| Compound | Method | Remark | Result |
|---|---|---|---|
| amorphous Al89Si11 oxynitride with 29% N | r2SCAN with HSE06's shift | a learned potential made the glass | calculated Tauc gap 4.83 eV; refractive index at 633 nm 1.794 |
| amorphous Ge30As28Si12Se30 | r2SCAN with HSE06's shift | a learned potential made the glass; this method failed a lab check: Tauc gap, between like materials | calculated Tauc gap 0.907 eV |
| amorphous Ge11Sb40Te49 | r2SCAN+rVV10 | a learned potential made the glass | density 5.861 g/cm³; Young's modulus 23.3 GPa; mean coordination 2.82; mean bond length 2.856 Å; formation energy 0.0339 eV/atom |
| amorphous (HfO2)0.637(La2O3)0.25(TiO2)0.112 | r2SCAN with HSE06's shift | a learned potential made the glass | calculated Tauc gap 4.75 eV; refractive index at 633 nm 2.078 |
| amorphous Co75Hf19B6 | r2SCAN | a learned potential made the glass | density 10.53 g/cm³; mean coordination 12.2; mean bond length 2.600 Å; formation energy -0.0591 eV/atom |
| amorphous (In2O3)0.537(HfO2)0.374(Al2O3)0.089 | r2SCAN | a learned potential made the glass | static dielectric constant 16.5 |
| amorphous (ZrO2)0.758(Sc2O3)0.18(Y2O3)0.062 | r2SCAN with HSE06's shift | a learned potential made the glass | calculated Tauc gap 5.18 eV; refractive index at 633 nm 2.144 |
| amorphous Co56B24Hf12Zr8 | r2SCAN | a learned potential made the glass | density 9.251 g/cm³; mean bond length 2.514 Å; formation energy -0.183 eV/atom |
| amorphous Mg54Si37Sc9 oxide | a learned potential | - | density 2.841 g/cm³; number density 82.29 atoms/nm³; mean coordination of the cations 4.637 |
| amorphous Fe75Zr13B12 | r2SCAN | a learned potential made the glass | density 7.303 g/cm³; mean bond length 2.601 Å; formation energy 0.0351 eV/atom |
| amorphous Hf80Zr20 oxynitride with 41% N | r2SCAN with HSE06's shift | a learned potential made the glass | calculated Tauc gap 3.34 eV; refractive index at 633 nm 2.440 |
| amorphous (TiO2)0.607(Nb2O5)0.19(SiO2)0.202 | r2SCAN+rVV10 | a learned potential made the glass | density 3.824 g/cm³; Young's modulus 90.8 GPa; mean coordination of the cations 5.23; mean bond length 1.891 Å; formation energy -3.06 eV/atom |